Calculated properties

According to HSE06 (relaxed in HSE06), interstitial H in amorphous InGaZnO4 of low density (5.53 g/cm³) (29 sampled sites that can trap electrons, Fermi level at the conduction band minimum) (remark: a learned potential made the glass) has a proportion of sites with a stable charge of +1 of 97 % and a proportion of sites with a stable charge of -1 of 3 %.